DFT results

optB88-vdW//rev-vdW-DF2 run on dissociation of adsorbed NH3 into adsorbed NH2 and H on Ru(10-15) with 1.8 preadsorbed Cp ligands per nm², simulation cell of 1.69 nm² in the surface plane (remark: the same calculation in rev-vdW-DF2 missed its lab check on clean surfaces' barriers; any barrier to entering the layer is left out) finished: energy of the activated complex relative to the reactant in the gas phase = -0.13 eV